According to r²SCAN, tetragonal Cr-Co-Ir compound CrCoIr6 (space group #123) has a density of states at the Fermi level with spin-orbit coupling of 0.79 per eV per atom and a spin-orbit-corrected cohesive energy E_coh of 5.91 eV atom⁻¹. At the r²SCAN level, tetragonal Mg-Pt-Bi compound Mg3Pt12Bi (space group #123) shows a density of states at the Fermi level with spin-orbit coupling of 0.77 per eV per atom. According to r²SCAN, orthorhombic Zr-Ni-Ir compound Zr2NiIr (space group #38) has a density of states at the Fermi level with spin-orbit coupling of 0.76 per eV per atom and a spin-orbit-corrected cohesive energy E_coh of 6.24 eV atom⁻¹. According to r²SCAN, orthorhombic Ta-Mn-Co compound Ta4Mn3Co (space group #47) has a density of states at the Fermi level with spin-orbit coupling of 0.28 per eV per atom and a spin-orbit-corrected cohesive energy E_coh of 5.70 eV atom⁻¹. According to r²SCAN, trigonal Sc-Rh-Ir compound Sc3RhIr2 (space group #164) has a density of states at the Fermi level with spin-orbit coupling of 0.25 per eV per atom and a spin-orbit-corrected cohesive energy E_coh of 6.11 eV atom⁻¹. At the r²SCAN level, hexagonal Mg-Pt-Al-Sn compound Mg3PtAl3Sn2 (space group #189) shows a density of states at the Fermi level with spin-orbit coupling of 0.15 per eV per atom. At the r²SCAN level, orthorhombic Lu-Th-Pd compound LuThPd2 (space group #38) shows a density of states at the Fermi level with spin-orbit coupling of 0.74 per eV per atom. At the r2SCAN+rVV10 level, monoclinic Hg3Ga2I2 (mercury gallium iodide) (space group #10) shows a density of states at the Fermi level with spin-orbit coupling of 0.19 per eV per atom. At the r²SCAN level, Ni3Pt2Cu (space group C2/m) shows a density of states at the Fermi level with spin-orbit coupling of 1.03 per eV per atom and a spin-orbit-corrected cohesive energy E_coh of 4.72 eV atom⁻¹. At the r²SCAN level, tetragonal Ni-Pt-Sn compound Ni3Pt4Sn (space group #139) shows a density of states at the Fermi level with spin-orbit coupling of 0.85 per eV per atom. According to r2SCAN+rVV10, Li2La2Sb2S (space group I4/mmm) has a density of states at the Fermi level with spin-orbit coupling of 0.01 per eV per atom. At the r²SCAN level, tetragonal La2PtAu3Ge4 (lanthanum platinum gold germanide) (space group #115) shows a density of states at the Fermi level with spin-orbit coupling of 0.43 per eV per atom. According to r²SCAN, ScRh2PtB (space group P4/mmm) has a density of states at the Fermi level with spin-orbit coupling of 0.03 per eV per atom and a spin-orbit-corrected cohesive energy E_coh of 6.01 eV atom⁻¹. According to r2SCAN+rVV10, rhombohedral Li3AmTe3 (lithium americium telluride) (space group #148) has a density of states at the Fermi level with spin-orbit coupling of 0.62 per eV per atom. At the r²SCAN level, orthorhombic Sc2GaSb (scandium gallium antimonide) (space group #63) shows a density of states at the Fermi level with spin-orbit coupling of 0.39 per eV per atom. At the r²SCAN level, monoclinic Ag-Au-Bi compound Ag3Au2Bi2 (space group #12) shows a density of states at the Fermi level with spin-orbit coupling of 0.31 per eV per atom. According to r²SCAN, Y2PdPt (space group Pmc21) has a density of states at the Fermi level with spin-orbit coupling of 0.60 per eV per atom. According to r²SCAN, hexagonal Ba-Ga-Sn compound BaGaSn (space group #187) has a density of states at the Fermi level with spin-orbit coupling of 0.44 per eV per atom. At the r2SCAN+rVV10 level, HfTe3 (space group Cmcm) shows a density of states at the Fermi level with spin-orbit coupling of 0.29 per eV per atom. At the r2SCAN+rVV10 level, monoclinic Rb3Ce2PaTe6 (rubidium cerium protactinium telluride) (space group #12) shows a density of states at the Fermi level with spin-orbit coupling of 0.73 per eV per atom. According to r²SCAN, AgMnTaS4 (space group Imma) has a density of states at the Fermi level with spin-orbit coupling of 0.23 per eV per atom. According to r²SCAN, HfTi3Rh6 (space group P21/m) has a density of states at the Fermi level with spin-orbit coupling of 0.56 per eV per atom and a spin-orbit-corrected cohesive energy E_coh of 6.00 eV atom⁻¹. At the r2SCAN+rVV10 level, monoclinic Ba6SbS2Br3 (space group #12) shows a density of states at the Fermi level with spin-orbit coupling of 0.35 per eV per atom. According to r²SCAN, tetragonal Ru-Rh-Pt compound RuRhPt2 (space group #99) has a density of states at the Fermi level with spin-orbit coupling of 0.86 per eV per atom and a spin-orbit-corrected cohesive energy E_coh of 5.45 eV atom⁻¹.